formula	space group	functional	static refractive index n(0)	high-frequency dielectric constant ε_∞	real part of the complex refractive index at 589 nm	long-wavelength refractive-index anisotropy	birefringence at 589 nm	direct absorption edge (α = 1 μm⁻¹) [eV]
HgAl2TeSe3	P1	r2SCAN+rVV10 shifted to the HSE06 gap	2.62	6.84	2.90	0.101	0.183	2.32